DFT results

r2SCAN+rVV10 predicts that the reaction Ru(EtCp)* + H2 → RuH(EtCp)* + H* (with that H on an atom that held the fragment) on amorphous TiO2 with 4.1 OH per nm², carrying the product of O-H* + Ru(EtCp)(NC4H4) → O-Ru(EtCp)* + pyrrole (1.46 nm² cell) (remark: not checked against measurements; one patch of a glass that a learned potential made; the path runs on past a lower product) has a reaction energy before product desorption, relative to the separated reactants of 0.77 eV. rev-vdW-DF2//r2SCAN+rVV10 predicts that the reaction RuO4 → RuO4* (between the inhibitors) at a full inhibitor layer of 1-octanethiol (bound by OctSH → C8H17S* + ½ H2; 5.7 per nm²) on pristine Ru(0001) (simulation cell cross-section 1.57 nm²) (remark: not checked against measurements; the inhibitors move aside, over an unknown barrier; the top may be a constrained point on the way into the layer) has a ΔE‡ relative to the separated reactants of 0.34 eV. transition-state theory on rev-vdW-DF2//r2SCAN+rVV10 predicts that the reaction O-H* + Hf(NMe2)4 → O-Hf(NMe2)3* + HNMe2 (Hf(NMe2)4 = tetrakis(dimethylamido)hafnium) at a full inhibitor layer of butanoic acid (bound by nPrCOOH + OH* → C4H7O2* + H2O; 5.0 per nm²) on non-crystalline HfO2 with 6.7 surface OH groups per square nanometer (10 Pa gas pressure, 1.19 nm² cell) (remark: not checked against measurements; from a constrained structure, not a true saddle; one patch of a glass that a learned potential made; with estimated vibrations) has a log10 of the first-order rate constant for reaction of the adsorbed species, in s⁻¹, at 250 °C of -50.4. r2SCAN+rVV10 predicts that the reaction MoOCl4 → MoOCl4* (with its Mo=O added across a bond of the surface's Si, which opens) on α-cristobalite SiO2(101) with 4.9 Cl per nm² (1.63 nm² cell) (remark: this method missed its lab check on barriers) has a transition-state energy relative to the adsorbed state of 2.21 eV and a ΔE‡ relative to the separated reactants of 1.72 eV. optB88-vdW//r2SCAN+rVV10 gives the reaction Ru(tmm)(CO)3 → Ru(tmm)(CO)2* + CO (Ru(tmm)(CO)3 = tricarbonyl(trimethylenemethane)ruthenium) at a full inhibitor layer of 3-hexyne (bound by hexyne + H* → C6H11*; 2.7 per nm²) on a-WO3 with 4.1 OH/nm² (W native oxide model) (simulation cell cross-section 1.46 nm²) (remark: not checked against measurements; one patch of a glass that a learned potential made) a reaction energy before product desorption, relative to the separated reactants of 1.10 eV and an energy of the separated products relative to the separated reactants of 1.24 eV. transition-state theory on optB88-vdW//r2SCAN+rVV10 predicts that the reaction [C3H5O]* + Ru(tmm)(CO)3 → [C3H5O]Ru(tmm)(CO)2* + CO (Ru(tmm)(CO)3 = tricarbonyl(trimethylenemethane)ruthenium) at a full inhibitor layer of acetone (bound by acetone → C3H5O* + ½ H2; 3.4 per nm²), less one molecule per cell, on bare TiN(100) (1.78 nm² cell, gas at 10 Pa) (remark: not checked against measurements; with estimated vibrations) has an Arrhenius parameter E_a for the rate constant from the adsorbed state at 250 °C of 1.39 eV, a log10 of the first-order rate constant for reaction of the adsorbed species, in s⁻¹, at 250 °C of -0.3, a log10 of the backward rate constant (s⁻¹) at 250 °C of 8.9, an E_a,des of the gaseous product at 250 °C (Arrhenius) of 0.34 eV, a lg(k_des/s⁻¹) for gaseous product desorption, T = 250 °C of 12.8 and a decadic logarithm of the reaction probability per incident molecule at 250 °C of -10.8. optB88-vdW//r2SCAN+rVV10 gives an inhibitor layer of 1-hexene (bound by BuCHCH2 → BuCHCH2*) on pristine Mo(110) (simulation cell cross-section 1.54 nm²) (remark: r2SCAN+rVV10 missed its lab check on layers' densities and losses; another form of the layer is likelier) a maximum coverage before sites run out or added molecules gain over 0.7 eV less than the first of 3.9 molecules per nm². HSE06-D3(BJ)//r2SCAN+rVV10 predicts that the reaction O-H* + HfCl4 → O-HfCl3* + HCl at a full inhibitor layer of butylphosphonic acid (bound by BuPO3H2 → PC4H10O3* + H*; 2.8 per nm²) on native oxide of Co metal (wurtzite CoO(0001) model, 5.7 bridging OH groups per nm²) (simulation cell cross-section 1.40 nm²) (remark: not checked against measurements; other bonds change too) has a reaction energy before product desorption, relative to the separated reactants of -1.56 eV and an energy of the separated products relative to the separated reactants of -1.19 eV. transition-state theory on rev-vdW-DF2//r2SCAN+rVV10 gives tricarbonyl(trimethylenemethane)ruthenium adsorbed on a full inhibitor layer of butanal (bound by butanal → C4H7O* + ½ H2; 4.0 per nm²), less one molecule per cell, on bare W(110) (1.48 nm² cell, gas at 10 Pa) (remark: not checked against measurements; it binds more strongly between the inhibitors; with estimated vibrations) a log10 θ_mol,eq (fractional, non-reactive) at 250 °C of -6.9. r2SCAN+rVV10 gives the reaction O-H* + Zr(NMe2)4 → O-Zr(NMe2)3* + HNMe2 (Zr(NMe2)4 = tetrakis(dimethylamido)zirconium) at a full inhibitor layer of butanethiol (bound by BuSH + OH* → C4H9S* + H2O; 3.0 per nm²), less one molecule per cell, on m-ZrO2(-111) hydroxylated with 4.5 bridging OH nm⁻² (simulation cell cross-section 1.33 nm²) (remark: an unconfirmed saddle; other bonds change too) a r‡(H–N) for the reacting atoms of 1.41 Å, a r‡(Zr–O) for the reacting atoms of 2.27 Å, a r‡(O–H) for the reacting atoms of 1.15 Å and a r‡(Zr–N) for the reacting atoms of 2.24 Å. transition-state theory on HSE06-D3(BJ)//r2SCAN+rVV10 predicts that bis(acetylacetonato)dioxomolybdenum adsorbed on Cu native-oxide surrogate, Cu2O(100) with 5.6 bridging OH per square nanometer (10 Pa gas pressure, 1.43 nm² cell) (remark: not checked against measurements; crowded by its periodic images; its electronic state is in doubt) has a log10 θ_mol,eq (fractional, non-reactive) at 250 °C of -4.5. transition-state theory on optB88-vdW//r2SCAN+rVV10 predicts that the reaction Ru(tmm)(CO)3 → Ru(tmm)(CO)2* + CO (Ru(tmm)(CO)3 = tricarbonyl(trimethylenemethane)ruthenium) at a full inhibitor layer of butanethiol (bound by BuSH + NH2* → C4H9S* + NH3; 3.4 per nm²) on Si(100)-2×1 fully covered by H–Si–Si–NH2 dimers with the same orientation along the row (10 Pa gas pressure, 1.18 nm² cell) (remark: not checked against measurements; a higher saddle may lie on the way; with estimated vibrations) has a log10 of the site-normalised net rate (s⁻¹) at 150 °C, parallel reactions not considered of -20.0, a log10 of the site-normalised net rate (s⁻¹) at 250 °C, parallel reactions not considered of -16.2 and a log10 of the site-normalised net rate (s⁻¹) at 350 °C, parallel reactions not considered of -13.6. optB88-vdW//r2SCAN+rVV10 gives the reaction Ge-H* + MoOCl4 → Ge-MoOCl3* + HCl on Si0.5Ge0.5(100)-2×1 surface with one hydrogen atom bonded to each end of every dimer (simulation cell cross-section 1.22 nm²) (remark: r2SCAN+rVV10 missed its lab check on barriers; one random arrangement of the alloy) a ΔE‡ relative to the separated reactants of -0.12 eV. transition-state theory on r2SCAN+rVV10 predicts that the reaction Ru(tmm)(CO)3 → Ru(tmm)(CO)2* + CO* (Ru(tmm)(CO)3 = tricarbonyl(trimethylenemethane)ruthenium) at a full inhibitor layer of 1-hexyne (bound by BuCCH → C6H9* + ½ H2; 6.1 per nm²) on pristine Cu(111) (10 Pa gas pressure, 1.48 nm² cell) (remark: not checked against measurements; a surface atom is drawn up, over an unknown barrier; from a constrained structure, not a true saddle; its electronic state is in doubt; with estimated vibrations) has a lg(A/s⁻¹) for the forward reaction of the adsorbed reactant, T = 250 °C of 12.6, a log10 of the first-order rate constant for reaction of the adsorbed species, in s⁻¹, at 250 °C of -21.2 and a decadic logarithm of the reaction probability per incident molecule at 250 °C of -36.9. r2SCAN+rVV10 gives the reaction Hf(NMe2)4 → Hf(NMe2)3* + NMe2* (Hf(NMe2)4 = tetrakis(dimethylamido)hafnium) at a full inhibitor layer of aniline (bound by aniline → C6H6N* + H*; 3.6 per nm²), less one molecule per cell, on bare CoSi2(111), ending in a Si-Co-Si trilayer (1.10 nm² cell) (remark: not checked against measurements; from a constrained structure, not a true saddle) a ΔE‡ relative to the separated reactants of 1.46 eV, a transition-state energy relative to the adsorbed state of 2.42 eV and a transition-state energy difference between the inhibited and uninhibited surfaces (inhibited − uninhibited, each at its best site) of 4.77 eV. optB88-vdW//r2SCAN+rVV10 gives the reaction [C6H5N]H* + ZnEt2 → [C6H5N]ZnEt* + C2H6 (ZnEt2 = diethylzinc) at a full inhibitor layer of aniline (bound by aniline + OH* → C6H6N* + H2O; 4.5 per nm²), less one molecule per cell, on non-crystalline Al2O3 with 7.2 surface OH groups per square nanometer (simulation cell cross-section 1.11 nm²) (remark: not checked against measurements; an unconfirmed saddle; one patch of a glass that a learned potential made; the slab has a lower form) a ΔE‡ relative to the separated reactants of 0.85 eV. transition-state theory on r2SCAN+rVV10 gives the reaction [C6H5N]H* + Hf(NMe2)4 → [C6H5N]Hf(NMe2)3* + HNMe2 (Hf(NMe2)4 = tetrakis(dimethylamido)hafnium) at a full inhibitor layer of aniline (bound by aniline → C6H6N* + ½ H2; 3.0 per nm²) on pristine Rh(111) (10 Pa gas pressure, 0.99 nm² cell) (remark: not checked against measurements; r2SCAN+rVV10's magnetism here may be an artefact; with estimated vibrations) an Arrhenius parameter E_a for the rate constant from the adsorbed state at 250 °C of 0.68 eV, a lg(A/s⁻¹) for the forward reaction of the adsorbed reactant, T = 250 °C of 8.5, a log10 of the first-order rate constant for reaction of the adsorbed species, in s⁻¹, at 250 °C of 2.0, a log10 of the backward rate constant (s⁻¹) at 250 °C of 5.9, an E_a,des of the gaseous product at 250 °C (Arrhenius) of 0.78 eV and a log10 of the prefactor of desorption of the gaseous product in s⁻¹ at 250 °C of 18.3. rev-vdW-DF2//r2SCAN+rVV10 predicts that the reaction MoO2Cl2 → MoO2Cl* + Cl* at a full inhibitor layer of butanethiol (bound by BuSH + OH* → C4H9S* + H2O; 5.8 per nm²) on hydroxylated hexagonal La2O3(0001) (10.0 OH/nm²) (simulation cell cross-section 1.20 nm²) (remark: not checked against measurements; from a constrained structure, not a true saddle; the slab has a lower form; the surface has many forms, and lower ones may exist) has a ΔE‡ relative to the separated reactants of 1.47 eV, a transition-state energy relative to the adsorbed state of 1.72 eV and a transition-state energy difference between the inhibited and uninhibited surfaces (inhibited − uninhibited, each at its best site) of 4.14 eV. transition-state theory on rev-vdW-DF2//r2SCAN+rVV10 gives MoCl5 adsorbed on a full inhibitor layer of butanethiol (bound by BuSH → C4H9S* + ½ H2; 5.4 per nm²) on bare Pt(111) (1.67 nm² cell, gas at 10 Pa) (remark: not checked against measurements; each molecule is taken to wait as the bound ion; the adsorbed precursor is ionized, so this holds only at about one per cell; with estimated vibrations) a log10 θ_mol,eq (fractional, non-reactive) at 400 °C of -5.5. transition-state theory on rev-vdW-DF2//r2SCAN+rVV10 predicts that H2O adsorbed on a full inhibitor layer of ethanol (bound by EtOH + OH* → C2H5O* + H2O; 4.7 per nm²) on non-crystalline Ta2O5 with 4.7 surface OH groups per square nanometer (simulation cell cross-section 1.27 nm²) (remark: r2SCAN+rVV10 missed its lab check on layers' densities and losses; one patch of a glass that a learned potential made; the slab has a lower form) has a molecular desorption activation energy from the local Arrhenius slope at 250 °C of 0.49 eV, a log10 of the rate constant for non-dissociative desorption in s⁻¹ at 150 °C of 10.6, a log10 of the rate constant for non-dissociative desorption in s⁻¹ at 250 °C of 11.7, a log10 of the rate constant for non-dissociative desorption in s⁻¹ at 350 °C of 12.4 and a log10 of the rate constant for non-dissociative desorption in s⁻¹ at 450 °C of 12.9. transition-state theory on optB88-vdW//r2SCAN+rVV10 predicts that the reaction O-H* + Hf(NMe2)4 → O-Hf(NMe2)3* + HNMe2 (Hf(NMe2)4 = tetrakis(dimethylamido)hafnium) at a full inhibitor layer of bis(dimethylamino)dimethylsilane (bound by SiMe2(NMe2)2 + H* → SiC4H12N* + C2H7N; 2.0 per nm²) on amorphous MoO3 with an OH density of 4.1 nm⁻², as a model of native Mo oxide (10 Pa gas pressure, 1.46 nm² cell) (remark: not checked against measurements; one patch of a glass that a learned potential made; with estimated vibrations) has an E_a,des of the gaseous product at 250 °C (Arrhenius) of 0.92 eV and a lg(k_des/s⁻¹) for gaseous product desorption, T = 250 °C of 9.9. transition-state theory on optB88-vdW//r2SCAN+rVV10 predicts that the reaction Ru(EtCp)2 → C14H17Ru* + H* (by C-H scission, on the surface's metal atoms; Ru(EtCp)2 = bis(ethylcyclopentadienyl)ruthenium) on bare W2N(001) isostructural with tetragonal β-Mo2N (10 Pa gas pressure, 1.46 nm² cell) (remark: r2SCAN+rVV10 missed its lab check on sticking probabilities; crowded by its periodic images; its electronic state is in doubt; the slab has a lower form) has a log10 of the backward rate constant (s⁻¹) at 250 °C of 6.6 and a decadic logarithm of the reaction probability per incident molecule at 250 °C of 0.0. r2SCAN+rVV10 predicts that the reaction Hf(MeCp)2Me(OMe) → Hf(MeCp)2Me* + OMe* (Hf(MeCp)2Me(OMe) = methoxo(methyl)bis(methylcyclopentadienyl)hafnium) on NiAl (110), bare (simulation cell cross-section 0.92 nm²) (remark: not checked against measurements) has an energy of the adsorbed products relative to the separated reactants, with surface annealing of -0.51 eV.